[Ti(C3H6NO2)(OH)3(H2O)] species in an aqueous medium, distorted octahedral, singlet, ligand bound by 1 amine N and 1 carboxyl O; ligand, in any protonation state: β-alaninate; B3LYP-D4/C-PCM with no outer waters; largest harmonic vibrational wave number ν̃: 3832 1/cm
[Au(SO3)2]³⁻ in aqueous solution, linear, singlet, ligand bound by 2 S; ligand, in any protonation state: sulfite; B3LYP-D4/C-PCM with no outer waters; largest harmonic vibrational wave number ν̃: 1017 1/cm
[ZnCl3(H2O)]⁻(aq), singlet with a tetrahedral ligand arrangement; B3LYP-D4/C-PCM with no outer waters; largest harmonic vibrational wave number ν̃: 3814 1/cm
[GeCl(OH)3] species in an aqueous medium, singlet with a tetrahedral ligand arrangement; B3LYP-D4/C-PCM with no outer waters; largest harmonic vibrational wave number ν̃: 3760 1/cm
[MnF2(H2O)4] species in an aqueous medium, octahedral, S = 5/2; B3LYP-D4/C-PCM with no outer waters; largest harmonic vibrational wave number ν̃: 3836 1/cm
[Au(CH4N2S)(H2O)]+ in water, linear, singlet, ligand bound by 1 S; ligand, in any protonation state: thiourea; B3LYP-D4/C-PCM with no outer waters; largest harmonic vibrational wave number ν̃: 3787 1/cm
aqueous [Zn(NH3)6]²⁺ ion, octahedral, S = 0; B3LYP-D4/C-PCM with no outer waters; largest harmonic vibrational wave number ν̃: 3575 1/cm
aqueous [Hf(C6H5O2)(OH)(H2O)5]²⁺, dodecahedral, singlet, ligand bound by 1 phenolic O and 1 phenolic OH, protonated at coordinated phenolic O; ligand, in any protonation state: catecholate; B3LYP-D4/C-PCM with no outer waters; largest harmonic vibrational wave number ν̃: 3825 1/cm